Task: estimate the r²SCAN+rVV10 result for Os(0001) on LiGaO2(010) (remark: this method failed a lab check: a work of adhesion's change between two substrates).
Answer: work of separation (WoS) 1.57 J/m2, W_adh (upper limit 2 × metal surface energy) 1.57 J/m2 and angle of contact 125 degrees

Q: What does DFT-r2SCAN give for Al in place of Si at the interface of TiN(111) on Si(111) (0.65×10¹⁴ per cm²) (remark: the reference site may not be converged; an idealized interface; this method failed its lab check)?
A: The segregation energy relative to bulk silicon is -1.03 eV.

Q: What does r²SCAN+rVV10 with HSE06 band edges give for the Pnnm FeP2(010)/R-3m GeSb2Te4(0001) interface?
A: The ΔE_v (film relative to the substrate) is -1.03 eV.

Task: estimate the r²SCAN+rVV10 with HSE06 band edges result for Pm-3m SrTl(110) on a Pmc21 AlInN2(100) [wurtzite (11-20)] substrate (remark: this method failed a lab check: a barrier's change between two metals on one substrate).
Answer: n-type Schottky barrier height 1.08 eV and p-type Schottky barrier height 1.43 eV